{"formula": "a-SiO2 with 4.1 surface OH sites per nm²", "case": "band of the O-H stretch of weakly hydrogen-bonded OH bonded to Si (one mode per cell) at the reacting site before the step O-H* + (O)2MoCl3* → (O)3MoCl2* + HCl (earlier: MoCl5 binds at O-H and loses Cl as HCl, then the grafted group loses Cl as HCl to another O-H), in-plane cell area of 1.5 nm²", "xc": "r²SCAN+rVV10", "remark": "such values missed their lab check in r2SCAN+rVV10; one small patch, and a learned potential made the glass; noisy force constants; rough for a hydrogen-bonded group", "anharmonic wavenumber estimated from a Morse potential [1/cm]": 3586}